Calculated properties

Crystal; Symmetry; Functional; Theoretical band gap E_g [eV]
LiPbCl3; Cmc21; HSE06+D3; 4.60